Computed values

- ordered WGe0.75Si1.25 (Amm2), arsenic substituting for silicon (AsSi) (next to 3 Ge, 2 Si and 5 W), sublattice concentration 1/15: SCAN+rVV10 DOS near E_F (about ±0.4 eV) 0.160 states/eV per atom
- VIr3 (Pm-3m): OFR2 DOS near E_F (about ±0.4 eV) 0.629 states/eV per atom
- ordered SnSi1.5Ge1.5C (C2): PBEsol DOS near E_F (about ±0.4 eV) 0.126 states/eV per atom
- Rh2PtNi (P4/mmm): r2SCAN DOS near E_F (about ±0.4 eV) 1.141 states/eV per atom, DOS spin polarization near E_F -34.06 %, largest on-site spin moment 1.020 μB